Calculated properties

| crystal | space group | system | method | remark | result |
|---|---|---|---|---|---|
| orthorhombic ZnSiN2 | Pna21 | V substituting for Si, 1 in 8 | DFT (r2SCAN) | - | calculated gap between filled and empty levels 0.769 eV |
| monoclinic LaRuSn | C2/m, #12 | - | DFT (PBEsol) | - | bulk modulus 82 GPa |
| WCr | Pm-3m | - | DFT (r2SCAN) | - | density of states within about 0.4 eV of the Fermi level 0.488 states/eV per atom |
| cubic RuCoCuAl | F$\bar{4}$3m, #216 | - | DFT (PBEsol) | - | lattice constant a 5.784 Å |
| trigonal PdAuSnSb | P3m1, #156 | (11$\bar{2}$0)-oriented surface, t$_{film}$ = 8.4 Å | hybrid DFT (HSE06) | - | calculated band gap 0.00 eV |
| Y4ScS4 | I4/m | (110) surface, 11.9 Å film | r2SCAN+SOC | - | surface energy 1.08 J/m² |
| SrAgAl6 | P4/mmm | - | vdW-DF2 | - | density of states within about 0.4 eV of the Fermi level 0.272 states/eV per atom |
| orthorhombic NaAuO$_2$ | Cmcm, #63 | (1 0 0)-oriented surface, t$_{film}$ = 3.6 Å | DFT (PBEsol) | - | calculated smallest direct gap 2.068 eV |
| Cd2Be4Se5S | P1 | - | DFT (PBEsol) | - | hole mass (harmonic mean over directions) 0.409 m_e; energy of mixing from CdBe2S3 and CdBe2Se3 in the Cc structure 4.009 meV/atom |
| orthorhombic BaSO$_4$ | Pnma, #62 | - | GW (G0W0 from r2SCAN) | - | calculated widest gap near the Fermi level 8.980 eV; calculated gap between filled and empty levels 8.980 eV |
| hexagonal Fe$_2$Co | P$\bar{6}$m2, #187 | (11$\bar{2}$0)-oriented surface, t$_{film}$ = 4.9 Å | DFT (r2SCAN) | doubtful: the reference from which the result counts may be unsound | surface energy -0.02 J/m² |
| Mg3CuAl3Ge2 | P-62m | (10-10) surface, 5.8 Å film | r2SCAN+D3(BJ) | - | density of states within about 0.2 eV of the Fermi level 0.535 states/eV per atom |
| TiCoAl4 | Amm2 | (010) surface, 3.9 Å film | DFT (PBEsol) | - | density of states within about 0.2 eV of the Fermi level 0.736 states/eV per atom |
| monoclinic Sr$_2$ZnNSb | P2$_1$/m, #11 | substitutional Al impurity at the Zn site (AlZn), 1-in-8 replacement | r2SCANh | doubtful: the cell's symmetry or starting geometry may have kept it from a lower structure | calculated widest gap near the Fermi level 0.530 eV |
| orthorhombic NaCNS | Pnma, #62 | (1 1 0)-oriented surface, t$_{film}$ = 9.6 Å | HSE12s | - | calculated smallest direct gap 4.463 eV |
| Au8Al | I4/mmm | - | DFT (r2SCAN) | - | density of states within about 0.4 eV of the Fermi level 0.303 states/eV per atom |
| InMnGaF6 | P312 | (11-20) surface, 5.4 Å film | PBEsol+DMFT | - | largest lasting moment of a d shell in the paramagnet 4.922 μB; largest instantaneous moment of a d shell 4.930 μB |
| hexagonal Nb$_4$AlC$_2$P | P$\bar{6}$m2, #187 | substitutional Ge impurity at the Al site (GeAl), 1-in-4 replacement | hybrid DFT (HSE06) | - | substitution energy 0.08 eV |
| hexagonal Y$_2$Co$_{12}$P$_7$ | P$\bar{6}$, #174 | substitutional La impurity at the Y site (LaY) (15-fold site), 1-in-4 replacement | DFT (PBEsol) | - | substitution energy 1.02 eV |
| Bi3InTe6 | Cm | Sb substituting for Bi (site 3 of 3), 1 in 9 | DFT-LDA | - | calculated gap between filled and empty levels 0.104 eV |
| 4M-YSeF | - | substitutional P impurity at the Se site (PSe) (site 1 of 4), x_P = 12.5% | DFT (r2SCAN) | doubtful: the moment doesn't fit the electron count, so bands are partly filled on this k-mesh | calculated widest gap near the Fermi level 1.506 eV; calculated gap between filled and empty levels 0.000 eV |
| tetragonal Ti$_3$Ni$_5$ | P4/mmm, #123 | (1 1 0)-oriented surface, t$_{film}$ = 8.7 Å | DFT (r2SCAN) | - | work function 4.31 eV |
| monoclinic Cs$_4$RuO$_4$ | C2/m, #12 | (0 1 0)-oriented surface, t$_{film}$ = 13.2 Å | r2SCAN+rVV10 | - | largest spin moment on one atom 1.105 μB |
| orthorhombic ordered Ga$_{0.5}$Al$_{0.5}$As$_{0.5}$Sb$_{0.5}$ | Pmm2, #25 | (1 0 0)-oriented surface, t$_{film}$ = 10.5 Å | hybrid DFT (HSE06) | - | ionization potential 5.08 eV |
| cubic YScAgCu | F$\bar{4}$3m, #216 | (1 1 0)-oriented surface, t$_{film}$ = 4.8 Å | DFT-LDA | - | calculated band gap 0.00 eV |
| tetragonal ScZr$_{12}$Al$_3$ | P4/mmm, #123 | neutral vacant Zr site (VZr) (site 5 of 5), simulation box of 32 atoms | DFT (r2SCAN) | - | mean outward shift of the defect site's first shell of neighbours -0.013 Å; largest shift of a host atom 0.057 Å |
| tetragonal MgTiCuIn | P4mm, #99 | (1 1 0)-oriented surface, t$_{film}$ = 10.7 Å | hybrid DFT (HSE06) | doubtful: it includes the strain energy of another functional's geometry | surface energy 1.20 J/m² |
| tetragonal ordered Cd$_{0.125}$Hg$_{0.75}$Zn$_{0.125}$Se | P$\bar{4}$2m, #111 | neutral Se antisite on the Hg site (SeHg) (site 3 of 3), 32-atom supercell, referenced to the pure elements | AM05 | doubtful: it includes the strain energy of another functional's geometry | defect formation energy 1.76 eV |
| CaMgZn2Al | I-4m2 | (100) surface, 8.4 Å film | DFT (r2SCAN) | - | surface energy 0.98 J/m² |
| trigonal In$_6$N$_5$As | P31m, #157 | - | MACE-MPA-0 (machine-learned potential) | - | energy of formation 0.05 eV per atom |
| Ta4V4GaGe3 | P2/m | - | hybrid DFT (HSE06) | - | volume 15.0 Å³ per atom |
| tetragonal Mo$_2$RhNi | I4/mmm, #139 | - | DFT (PBEsol) | - | lowest optical phonon at the zone centre (negative if imaginary) 143.2 cm⁻¹ |